Simulation summary

When the etch step (*O)2TiF2 + HF(g) → (*O)TiF3 + *OH (HF breaking the Ti-O back bond; once the site has reacted with 1 HF; Ti in place of the reacting Si atom; the site also has a dative bond to *OH) on single-silanol-terminated (101) surface of α-cristobalite SiO2 with a hydroxyl density of 4.9 nm⁻² (1.63 nm² surface cell) is calculated with r2SCAN+rVV10 (remark: not checked against measurements; other bonds change too), the reaction energy (from the separated reactants to the product, at the best site found) is -0.59 eV.
When the reaction Sc(cyclo[C(CH2)CHCHCHCH])(MeCp)2* → Sc(MeCp)2* + cyclo[C(CH2)CHCHCHCH]* on Al/Sc-terminated Al3Sc(111) is calculated with r2SCAN+rVV10//rev-vdW-DF2 (remark: this method puts whole depositions too far uphill; a bond is so stretched that an adsorbate may be little more than its pieces), the reaction energy (each species adsorbed separately) is -0.43 eV.
When BO_ads → B_ads + O_ads on the (321) surface of molybdenum is calculated with rev-vdW-DF2 (remark: not checked against measurements), the reaction energy (each species adsorbed separately) is 0.05 eV.
When the elementary step HCOOH* → CHOH* + O* on F-covered Ir(111) with 11.6 preadsorbed F atoms per nm² (surface cell area 1.03 nm²) is calculated with rev-vdW-DF2 (remark: not checked against measurements), the reaction energy (each species adsorbed separately) is 0.36 eV.
When the surface dissociation step Hf(NH)Br2* + * → Hf(NH)Br* + Br* on Hf/N-terminated HfN(100) is calculated with RPBE//rev-vdW-DF2 (remark: this method puts whole depositions too far uphill; the program warned about an electronic state), the reaction energy (each species adsorbed separately) is -0.21 eV.
When the reaction SiN(CH3)2* → N(CH3)2* + Si* on Si-terminated C54-TiSi2(111) is calculated with RPBE//rev-vdW-DF2 (remark: not checked against measurements; the surface itself rearranges), the reaction energy (each species adsorbed separately) is 0.02 eV.
We ran ωB97M-V//r2SCAN+rVV10 on the reaction SiH2(g) + H* → SiH3* (insertion in a surface bond) at a surface Ge atom next to Si on (2×1) phase of H-covered Si(001) (2.36 nm² surface cell) (remark: not checked against measurements; a structure isn't fully relaxed) and found that its reaction energy (from the separated reactants to the product) is -2.83 eV.
We ran optB88-vdW//rev-vdW-DF2 on the reaction Al(CH3CH(CH2)CH3)(CH3)* → Al(CH3CH(CH2)CH3)* + CH3* on Al-terminated γ-TiAl(110) (remark: this method puts whole depositions too far uphill) and found that its reaction energy (each species adsorbed separately) is -0.07 eV.
We ran RPBE//rev-vdW-DF2 on bond scission in Mo(NH)(CO)3* to give Mo(CO)3* and NH* on a β-Mo2N(001) slab terminated by Mo and N atoms (remark: this method puts whole depositions too far uphill) and found that its reaction energy (each species adsorbed separately) is 0.40 eV.
When the step in which adsorbed AlH(CH3)2F and adsorbed TiF3 react to give adsorbed Ti(CH3)F3 and adsorbed AlH(CH3)F on Al-terminated Al3Ti(110) is calculated with r2SCAN+rVV10//rev-vdW-DF2 (remark: this method puts whole depositions too far uphill; may include the slab's own magnetism), the reaction energy (each species adsorbed separately) is -0.71 eV.
When the decomposition of surface-bound CHNH to surface-bound CNH and hydrogen adatom on Ru(10-15) is calculated with rev-vdW-DF2 (remark: not checked against measurements), the reaction energy (each species adsorbed separately) is -0.61 eV.
We ran RPBE//r2SCAN+rVV10 on the etch step *Hf + *OH + HI(g) → *Hf-I + H2O(g) (HI turning OH into H2O) on amorphous HfO2 with a surface OH concentration of 6.7 × 10¹⁴ cm⁻² (1.19 nm² surface cell) (remark: not checked against measurements; one patch of a glass that a learned potential made) and found that its reaction energy (from the separated reactants to the separated products) is -0.32 eV, its reaction energy (from the separated reactants to the separated products, at the best site found) is -0.56 eV, its reaction energy (from the separated reactants to the adsorbed products, before desorption) is -0.48 eV and its desorption energy of the gaseous product is 0.16 eV.